Calculated properties

At the TASK level, a-La2O3/a-HfO2 interface with a nearby oxygen vacancy (a-HfO2 side, 1.3 Å from interface 1, local coordination 3 Hf + 1 La) (remark: one site in one model; a metastable level in HSE06; a nearby site is lower; a lower state of another sort isn't counted; includes a wider rearrangement of the stack; the same calculation in HSE06 missed its lab check) shows a defect level (+1/0) above EV of a-La2O3 of 2.70 eV. At the r2SCAN+rVV10 level, the band of the symmetric N-H stretch of NH2 bonded to Si (one mode per cell) at the reacting site after the step N-H* + HfCl4 → N-HfCl3* + HCl on (0001)-oriented β-Si3N4 with 6.0 NH2 and 6.0 NH surface species per nm² (in-plane cell area of 1.5 nm²) (remark: the product may have lower forms) shows an average bond length for the stretching mode of 1.008 Å and a Cartesian force constant of the bonded pair projected onto the bond axis of 43.0 eV/Å². According to r²SCAN, an oxygen divacancy (V_O–V_O) in HfO4Zr (Pc, No. 7) (on the O site with 2 Hf + 1 Zr neighbours at a mean 2.11 Å and the O site with 2 Hf + 2 Zr neighbours at a mean 2.19 Å, net spin 1 μB at charge +3 and 0 μB at charge +2, metastable configuration at charge +3) (remark: one charge is never the lowest (negative U); the pair isn't bound at some charges; such barriers missed their lab check, and real ones can be far lower) has an electron capture barrier Eb (classical, CCD, initial charge state q = +3) of 0.21 eV and a ΔEb for e⁻ capture (Marcus), initial charge state +3 of 0.16 eV. According to PBEsol on HSE06 geometries, a Si vacancy (charge -2; spin moment 2 μB; 3.8 Å into the 4H-SiC from the interface; nearest its centre are C at 2.0 Å, C at 2.1 Å and C at 2.1 Å) in a stack of SiO2 on a 4H-SiC(11-20) substrate (remark: atoms' shifts narrowly missed their lab check; one small model of the interface) has an initial-state Si 2p core-electron binding energy shift (ΔCEBE) induced by the defect on one atom lying 3.0 Å from its centre, the highest in value of 3 classes at that radius of -0.91 eV, an initial-state Si 2p binding-energy shift caused by the defect (one atom 3.1 Å from the defect's centre, the 4th highest in value of 4 sorts there) of -1.38 eV, an initial-state Si 2p binding-energy shift caused by the defect, mean over 2 atoms 3.1 Å from the defect's centre, the 3rd highest in value of 4 sorts there of -1.05 eV, a defect-induced initial-state Si 2p core-level shift averaged over 3 atoms at 3.1 Å from the defect centre, 2nd highest of the 4 groups at that distance of -0.92 eV, an initial-state Si 2p binding-energy shift caused by the defect (mean over 2 atoms 3.1 Å from the defect's centre, the highest in value of 4 sorts there) of -0.85 eV and a defect-induced initial-state C 1s core-level shift for one atom 3.2 Å from the defect center of -0.86 eV. According to r²SCAN, oxygen interstitial (O_i) in a-In-Ga-Zn-O with In:Ga:Zn = 5:1:3 (site hosting a peroxide anion at net defect charge 0, cation–O distances 2.03 Å (Zn), 2.18 and 2.65 Å (both In) for one atom, 2.10 and 2.16 Å (both In) for the other) (remark: a learned potential made the glass; not checked against measurements, and a related check on crystals missed; the RPA puts such levels lower in energy; one site in one model) has a charge-state transition level (0/-2) under the CBM of 0.58 eV. According to HSE06, a substitutional S dopant next to a substitutional Te dopant (S_Si–Te_Si) in diamond cubic Si (charge +1, spin 1/2, about Cs symmetry, nucleus: Si with 1 S at 2.29 Å and 3 Si at 2.33 to 2.36 Å, 3.97 Å from the atom with the most spin) (remark: probably depends on the cell's size; sensitive to the k-mesh) has a Voronoi atomic spin population ρ of 0.073 electrons, an atomic s spin population ρs (PAW sphere) of 0.003 electrons, a PAW-sphere p spin population of the atom of 0.023 electrons and a d contribution to the site's PAW-sphere spin magnetisation of 0.001 electrons. According to optB88-vdW on rev-vdW-DF2 geometries, an ordered monolayer of the thiol C6H6S (R-SH → RS* + ½ H2, R = phenyl) on bare WC(0001), ending in W (4.55 molecules/nm², 2 per cell) (remark: this kind of calculation missed its lab check; such changes were mostly too negative; noisy by about 0.05 eV) has a change in work function after coating (Δφ) of -2.13 eV. According to harmonic transition-state theory on optB88-vdW//rev-vdW-DF2, the reaction Mo(N(CH3)2)4* → Mo(CH3NCH2)(N(CH3)2)3* + H* on Mo(110) precovered with 9.1 CO per nm² (1.75 nm² cell) (remark: the same calculation in rev-vdW-DF2 missed its lab check on clean surfaces' barriers; may be too fast, as any rise to the separated fragments isn't counted) has a base-10 logarithm of the forward reaction rate constant in s⁻¹ at 200 °C of 10.2, a base-10 logarithm of the forward reaction rate constant in s⁻¹ at 300 °C of 10.7 and a base-10 logarithm of the forward reaction rate constant in s⁻¹ at 400 °C of 11.1.